DFT results

rutile GeO2 [P42/mnm], Ag on Ge's site, charge -1, spin 1, about D2h symmetry, nucleus: Ge with 6 O at 1.82 to 1.92 Å, 3.46 Å from the atom with the most spin, mean of 4 alike / r2SCAN on HSE06 geometries (remark: the isotropic part lacks core polarization) / ⁷³Ge isotropic HF parameter a -1.91 MHz / b(⁷³Ge) (hyperfine tensor with A∥ = a + 2b) -0.19 MHz
diamond-cubic germanium, vanadium interstitial, at the measured lattice, charge +1, spin 2, about Td symmetry, nucleus: Ge with 4 Ge at 2.44 to 2.45 Å, 6.19 Å from the atom with the most spin, mean of 12 alike / r2SCAN on HSE06 geometries (remark: a mean over unlike nuclei or directions; the isotropic part lacks core polarization) / ⁷³Ge isotropic HF parameter a -1.15 MHz / b(⁷³Ge) (hyperfine tensor with A∥ = a + 2b) -0.03 MHz